DFT results

ZrPt8 (100) (#139), 8.4 Å film / EAM (force field) / surface formation energy: 2.18 J/m2
Nb5Ir4Pd (101) (#123), 11.2 Å film / SOGGA / work function φ: 4.17 eV